r2SCAN run on Tm₂Co₃Si (P6₃/mmc) finished: particle elongation (Gibbs–Wulff construction) = 1, flatness of the crystal's equilibrium form = 1.067, ⟨γ⟩_Wulff = 1.66 J/m², formation energy of a 5 nm nanoparticle = -0.242 eV/atom, sphericity of the equilibrium crystal shape = 0.96
r2SCAN+rVV10 run on Zn2Sn2As3N (C2) finished: particle elongation (Gibbs–Wulff construction) = 1.03, flatness of the crystal's equilibrium form = 1.09, dominant facet family's share of the equilibrium crystal shape (ECS) area = 22 %, ⟨γ⟩_Wulff = 0.833 J/m², formation energy of a 5 nm nanoparticle = 0.003 eV/atom, sphericity of the equilibrium crystal shape = 0.95
r2SCAN+rVV10 run on InWO4 (Cmmm) (remark: with most of the surface rearranged) finished: particle elongation (Gibbs–Wulff construction) = 1.19, flatness of the crystal's equilibrium form = 1.17, dominant facet family's share of the equilibrium crystal shape (ECS) area = 49 %, ⟨γ⟩_Wulff = 0.974 J/m², formation energy of a 5 nm nanoparticle = -1.982 eV/atom, sphericity of the equilibrium crystal shape = 0.90
r2SCAN run on V2Co21B6 (Fm-3m) finished: particle elongation (Gibbs–Wulff construction) = 1, flatness of the crystal's equilibrium form = 1, ⟨γ⟩_Wulff = 2.78 J/m², formation energy of a 5 nm nanoparticle = 0.036 eV/atom, sphericity of the equilibrium crystal shape = 0.98, area fraction of {100} facets in the Wulff shape = 4 %
r2SCAN+rVV10 run on Tm3NiAl3Si2 (P-62m) finished: particle elongation (Gibbs–Wulff construction) = 1.2, flatness of the crystal's equilibrium form = 1, dominant facet family's share of the equilibrium crystal shape (ECS) area = 47 %, ⟨γ⟩_Wulff = 1.64 J/m², formation energy of a 5 nm nanoparticle = -0.571 eV/atom, sphericity of the equilibrium crystal shape = 0.96
r2SCAN run on ScTiN (Pnma) finished: particle elongation (Gibbs–Wulff construction) = 1.02, flatness of the crystal's equilibrium form = 1.133, dominant facet family's share of the equilibrium crystal shape (ECS) area = 27 %, ⟨γ⟩_Wulff = 1.75 J/m², formation energy of a 5 nm nanoparticle = -1.161 eV/atom, sphericity of the equilibrium crystal shape = 0.94
r2SCAN+rVV10 run on Ag₂HgSnTe₃S (Cm) (remark: with most of the surface rearranged) finished: particle elongation (Gibbs–Wulff construction) = 1.04, flatness of the crystal's equilibrium form = 1.096
r2SCAN run on HfTa₂ (P6₃/mmc) finished: particle elongation (Gibbs–Wulff construction) = 1.05, flatness of the crystal's equilibrium form = 1, dominant facet family's share of the equilibrium crystal shape (ECS) area = 44 %, ⟨γ⟩_Wulff = 2.18 J/m², formation energy of a 5 nm nanoparticle = 0.397 eV/atom, sphericity of the equilibrium crystal shape = 0.97
r2SCAN run on Y3AlN2 (P63/mmc) finished: particle elongation (Gibbs–Wulff construction) = 1.41, flatness of the crystal's equilibrium form = 1, dominant facet family's share of the equilibrium crystal shape (ECS) area = 51 %, ⟨γ⟩_Wulff = 1.24 J/m², formation energy of a 5 nm nanoparticle = -1.174 eV/atom, sphericity of the equilibrium crystal shape = 0.93
r2SCAN run on HfPtGe (Pnma) finished: particle elongation (Gibbs–Wulff construction) = 1.07, flatness of the crystal's equilibrium form = 1.076, dominant facet family's share of the equilibrium crystal shape (ECS) area = 32 %, ⟨γ⟩_Wulff = 1.65 J/m², formation energy of a 5 nm nanoparticle = -0.737 eV/atom, sphericity of the equilibrium crystal shape = 0.93
r2SCAN run on ThTa₂O₇ (C2/m) finished: particle elongation (Gibbs–Wulff construction) = 1.203, flatness of the crystal's equilibrium form = 1.16, dominant facet family's share of the equilibrium crystal shape (ECS) area = 34 %, ⟨γ⟩_Wulff = 1.00 J/m², formation energy of a 5 nm nanoparticle = -3.334 eV/atom, sphericity of the equilibrium crystal shape = 0.89
r2SCAN run on Sr₂MgPt₇P₃ (I4̄m2) finished: particle elongation (Gibbs–Wulff construction) = 1, flatness of the crystal's equilibrium form = 1.1, ⟨γ⟩_Wulff = 1.08 J/m², formation energy of a 5 nm nanoparticle = -0.827 eV/atom, sphericity of the equilibrium crystal shape = 0.91